Simulation summary

formula, space group, case, functional, remark, result
phosphosilicate glass with one P to eight Si (modelled as Si32P4O74), -, "one Xe atom, at one cell's bottleneck, in a ring of 11 Si, 1 P and 12 O atoms, centred 2.09 Å from the nearest atom of the undisturbed glass, closest contact Xe to O 2.76 Å", r2SCAN+rVV10, the glass is a bond-switching model, hop length d over the migration barrier 8.7 Å; max net atomic shift over the hop (glass atoms only) 0.3 Å; activation energy for that single hop out of the shallower well (coarser computational settings) 2.18 eV; saddle-point energy of that single hop relative to its lower-energy endpoint (lower-precision settings) 2.41 eV
clean Co(0001), -, "reaction [C2H5O]* + HfCl4 → Cl* + [C2H5O]HfCl3 at a full inhibitor layer of ethanol (bound by EtOH → C2H5O* + ½ H2; 5.4 per nm²), less one molecule per cell,, cell footprint 1.47 nm², gas pressure set to 10 Pa", transition-state theory on r2SCAN+rVV10, not checked against measurements; other bonds change too; the reference layer relaxed to a lower form; with estimated vibrations, Arrhenius activation energy for product desorption into the gas phase at 250 °C 0.88 eV; log10 of the pre-exponential of the product desorption step in s⁻¹ at 250 °C 18.1; log10[k_des(product) (s⁻¹)] at 250 °C 9.6
first activated complex formed when an aqueous OH⁻ ion breaks the gallium–arsenic bond of the GaAs model compound GaCl2(H2O)-AsH2, -, "3 further explicit waters, etchant at 1 mol/L, hydrolysis; at this point: Ga-As breaks", B3LYP-D4/C-PCM, -, length of the Ga–As bond to the leaving group 3.594 Å; magnitude of the imaginary vibrational frequency 78 1/cm
Br⁻ + PdO⁺ ion-pair channel of gas-phase PdOBr under electron impact, -, -, B2GP-PLYP-D3(BJ)//ωB97X-D3(BJ), not checked against measurements, thermodynamic threshold energy at 0 K 8.35 eV
clean a-InGaZnO4 slab, -, "surface O atom (bonded to 2 Ga, and to Cl of the adsorbate; 0.3 Å below the adsorbate-free surface's top heavy atom) beside intact adsorbed Cl2, adsorbed at an areal density of 0.86/nm²", r2SCAN+rVV10, "one small patch, and a learned potential made the glass; partly dissociated, with a bond stretched by over 18%; at best metastable, as a reacted form is lower", min. O-Ga bond distance 1.93 Å; longest O–Ga bond 1.95 Å; d(O–Cl_ads) 1.96 Å
gaseous PdOBr⁺, -, "triplet, cation of: bromooxopalladium", ωB97X-D3(BJ), a ground state's spin is unsure, zero-point vibrational energy (ZPVE) 0.061 eV
CF2⁺ + CF2 + 2e⁻ channel in electron ionization of gaseous C2F4, -, parent molecule: tetrafluoroethylene, r2SCAN-D4//ωB97X-D3(BJ), -, thermodynamic threshold energy at 0 K 14.22 eV
the reaction CH3CH(CH3)CH2CH(CH3)CH3* → CH3CH(CH3)CH2C(CH3)CH3* + H* on Ru(10-11), -, -, rev-vdW-DF2, not checked against measurements, "energy change of the surface reaction, each species adsorbed on its own -0.07 eV"
elementary step CO2* + * → CO* + O* on tetragonal WSi2(112) with Si termination, -, -, RPBE//rev-vdW-DF2, -, E_a from the adsorbed reactant 0.60 eV; TS energy vs. gas-phase reactant 0.36 eV
bare β-Si3N4(0001), -, "etch step HF(g) → F (on 1 Si) + H (on 1 N) (HF splitting its H-F bond, starting over Si and N), 1.50 nm² cell", r2SCAN+rVV10, "not checked against measurements; the surface is metastable, as it has a lower form", reaction energy relative to the separated reactants -3.80 eV; ΔE_rxn for the same dissociation from isolated reactants to the lowest-energy product located (not necessarily the bonding shown in the equation) -4.25 eV
orthorhombic LaRh, Cmcm, "r2SCAN-relaxed structure, a < c < b", r2SCAN + SOC + Boltzmann transport with a constant mean free path, not checked against measurements, three-axis-averaged transverse orbital Δρ/ρ(0) at Bℓ = 100 T nm (ℓ the mean free path) 2.1 %; three-axis-averaged transverse orbital Δρ/ρ(0) at Bℓ = 1000 T nm (ℓ the mean free path) 72 %; orbital Δρ_∥/ρ_0 averaged over three axes at Bℓ = 100 T·nm 0.82 %; orbital Δρ_∥/ρ_0 averaged over three axes at Bℓ = 1000 T·nm 22 %
clean RuAl(110), -, "B atom (bonded to 4 H and B) of intact adsorbed B2H6, adsorbed at an areal density of 1.00/nm²", r2SCAN ΔSCF on r2SCAN+rVV10 geometries, "not checked against measurements; at best metastable, as a reacted form is lower", initial-state component of the B 1s binding-energy shift with respect to B bonded to 4 H and another B in the free B2H6 molecule (vacuum-referenced by adding the adsorbate-free surface's work function) 0.45 eV
gaseous Pd(allyl)H, -, name: (allyl)hydridopalladium, binary-encounter-Bethe (BEB) theory on Hartree-Fock orbitals with an ωB97M-V threshold, not checked against measurements; Hartree-Fock's electronic state may differ from DFT's, electron-impact total ionization cross section (TICS) at 10 eV 0.385 Å²; electron-impact total ionization cross section (TICS) at 12 eV 0.924 Å²; electron-impact total ionization cross section (TICS) at 15 eV 2.36 Å²; electron-impact total ionization cross section (TICS) at 20 eV 5.05 Å²; electron-impact total ionization cross section (TICS) at 30 eV 8.97 Å²; electron-impact total ionization cross section (TICS) at 50 eV 12.3 Å²
the reaction 1/2 [NiCl2]2(g) + H2(g) → Ni(s) + 2 HCl(g), -, -, RPBE//rev-vdW-DF2, "this method missed its lab check, putting depositions too far uphill", "ΔE_elec of reaction -0.63 eV; reaction free energy ΔG(T = 200 °C, p_i = 1 bar for each gas) -0.80 eV; reaction free energy ΔG(T = 300 °C, p_i = 1 bar for each gas) -0.84 eV; reaction free energy ΔG(T = 400 °C, p_i = 1 bar for each gas) -0.88 eV"
Co(CO)3(NO) on an a-HfO2 surface with an OH density of 6.7 nm⁻², -, molecularly adsorbed at 0.84 per nm², r2SCAN+rVV10, "not checked against measurements; one small patch, and a learned potential made the glass", adsorption energy (negative if bound) -0.69 eV
Cu, -, scandium substitutional (Sc_Cu), r²SCAN, the same calculation in PBEsol missed its lab check, "trace of the relaxation volume tensor 9.4 Å3; dE_f/dε for biaxial strain in the (111) plane, tension positive -123 meV/%; slope of defect formation energy vs. axial tensile strain, uniaxial stress in the [100] direction -16 meV/%"
isolated neutral F–Ru atom pair, -, "state: lowest found, energy reference: free atoms", scalar-relativistic Hartree-Fock, not checked against measurements, potential energy of interaction with the atoms 0.5 Å apart 793.3 eV; potential energy of interaction with the atoms 0.6 Å apart 427.2 eV; potential energy of interaction with the atoms 0.7 Å apart 234.7 eV; potential energy of interaction with the atoms 0.8 Å apart 134.9 eV; potential energy of interaction with the atoms 0.9 Å apart 81.30 eV; potential energy of interaction with the atoms 1 Å apart 50.39 eV
ScPdGa, Pnma, "r2SCAN structure, axes b < a < c", PBEsol + Boltzmann transport with a constant mean free path, not checked against measurements, three-axis-averaged transverse orbital Δρ/ρ(0) at Bℓ = 100 T nm (ℓ the mean free path) 2.2 %; three-axis-averaged transverse orbital Δρ/ρ(0) at Bℓ = 1000 T nm (ℓ the mean free path) 50 %; orbital Δρ_∥/ρ_0 averaged over three axes at Bℓ = 100 T·nm 1.0 %; orbital Δρ_∥/ρ_0 averaged over three axes at Bℓ = 1000 T·nm 16 %
Ta_Al substitutional defect at the 180° DW on (21-30) in wz-AlN, -, "IDB* wall with one kink per 2.5 unit cells, moving by kink propagation, q = +2, wall area per defect 82 Å²", HSE06 on r2SCAN+rVV10 geometries, "not checked against measurements; uncorrected for its images' field, which can attract the wall", domain-wall binding energy of the defect (positive = bound) 0.105 eV; absolute difference in defect energy between the two domains 0.000 eV
hexagonal SnNbS2, P6_3/mmc, DFT-r2SCAN optimised crystal structure, LAK + Boltzmann transport with a constant mean free path, not checked against measurements, three-axis-averaged transverse orbital Δρ/ρ(0) at Bℓ = 100 T nm (ℓ the mean free path) 1.4 %; three-axis-averaged transverse orbital Δρ/ρ(0) at Bℓ = 1000 T nm (ℓ the mean free path) 25 %; orbital Δρ_∥/ρ_0 averaged over three axes at Bℓ = 100 T·nm 0.42 %; orbital Δρ_∥/ρ_0 averaged over three axes at Bℓ = 1000 T·nm 3.5 %
the aqueous cleavage of the Si-O bond of Si(CH3)3-OSi(OH)3 (a cluster model of a silylated oxide or low-k film) by water (helped by NH3), -, "3 further explicit waters, etchant at 1 mol/L, an alternative to the lowest path found, associative path", r2SCAN-D4/SMD//B3LYP-D4, this method missed its lab check, ΔG‡ at 25 °C (maximum rise in G from the reactants or any prior minimum) 93.5 kJ mol⁻¹
rhombohedral LaAlO3, R-3c, "oxygen divacancy (v_O–v_O), lowest-energy configuration for each charge state", HSE06, "rough, as the host's stress is far from linear; not checked against measurements", "trace of the relaxation volume tensor for q = +1, E_F at the VBM -1.2 Å3; relaxation volume ΔV_rel of the +1 charge state, Fermi energy at the conduction band edge -2.6 Å3"
Si40O40N18C10H14 model of amorphous SiOCN with 11 at.% hydrogen, -, "one HCl molecule, at the bottleneck of one simulation cell, centered 1.96 Å from the nearest atom of the unperturbed glass, shortest guest–host contact H···O 2.07 Å", PBE0-D3(BJ) on r2SCAN+rVV10 geometries, "not checked against measurements; the glass is a bond-switching model; for the intact gas, which may also react with the glass", "percolation barrier for permeation through the glass, measured from the free gas 0.11 eV; E_a for diffusion (highest transition state on the easiest route through the glass vs. the most stable site) 0.72 eV"
monoclinic (P21/c) ZrO2 with Ge on 6.25% of the cation sites, -, "clamped to the polar phase's (001) plane at +3% biaxial strain, in its own lowest orientation, one quasi-random Zr30Ge2O64 cell", LDA, not checked against measurements, "ε_r^S (static, mean) 20.0; static permittivity normal to the film at fixed strain, with its long axis in the film's plane and its twofold axis in the film's plane 21.8; direction-averaged optical permittivity 5.24; lowest principal clamped static permittivity ε^S 17.4; second-largest principal static permittivity at constant strain 20.7; highest principal component of the static clamped-strain permittivity 21.8"